DFT results

Al$_{2}$PAs [Pmc2$_{1}$, orthorhombic] (at a pressure of 6 GPa) was studied in LDA, where its calculated smallest direct gap equals 1.627 eV.
RbNaMg2As2 [P4mm] (on the lattice of KNaMg2As2) was studied in HSE06, where its calculated smallest direct gap equals 1.691 eV.
Within LDA, ZnSe [R3m] is found to have a calculated smallest direct gap of 1.127 eV. Experiment gives ZnSe (cubic, F-43m) a band gap of 2.67 eV (300 K).
LiCa$_{2}$BiO [P4/mmm, tetragonal] was studied in HSE06, where its calculated smallest direct gap equals 0.961 eV.
Ga2SiSe [I-42d] (-1% biaxial strain in the (100) plane) was studied in TASK, where its calculated smallest direct gap equals 2.241 eV.
Mg$_{2}$Zn$_{3}$S$_{2}$Se$_{3}$ [R3m, rhombohedral] was studied in PBE0, where its calculated smallest direct gap equals 3.410 eV.
RbLaSnBr$_{6}$ [P312, trigonal] was studied in sX-LDA, where its calculated smallest direct gap equals 3.935 eV.
Within BLYP+D3(BJ), aluminum oxide [R3m, rhombohedral] (biaxial ε$_{∥}$ = +1.5%, (0001) plane) is found to have a calculated smallest direct gap of 4.121 eV. Experiment gives unstrained Al2O3 (α (sapphire), R-3c) a band gap of 8.8 eV.
PbCdSe2 [R-3m] (+1% uniaxial strain along [0001]) was studied in GW (G₀W₀@r²SCAN), where its calculated smallest direct gap equals 1.381 eV.
Within HSE06, Ga2AlPAs2 [I-4m2] (+0.8% biaxial strain in the (001) plane) is found to have a calculated smallest direct gap of 2.111 eV.
HfZrGe$_{2}$O$_{8}$ [Cm, monoclinic] was studied in r²SCANh+SOC, where its calculated smallest direct gap equals 5.564 eV.
Within TASK, MgZn$_{2}$S$_{2}$Se [I$\bar{4}$m2, tetragonal] (+2.25% shear, axes [110] and [001]) is found to have a calculated smallest direct gap of 3.659 eV.
Within r²SCAN+D3(BJ)-ATM, CsAlSe$_{2}$ [Ama2, orthorhombic] is found to have a calculated smallest direct gap of 3.418 eV.
Within HSE06, germanium disulfide [Fdd2, orthorhombic] (uniaxial [010] strain of -0.8%) is found to have a calculated smallest direct gap of 3.583 eV, an energy relative to the unstrained cell of 0.313 meV/atom and a uniaxial stress, positive in tension of -0.434 GPa.
BaCu$_{2}$TiTe$_{3}$Se [P1, triclinic] was studied in M08-HX, where its calculated smallest direct gap equals 4.019 eV.
InAl$_{2}$N$_{3}$ [I$\bar{4}$m2, tetragonal] (at a pressure of 10 GPa) was studied in PBEsol, where its calculated smallest direct gap equals 1.971 eV.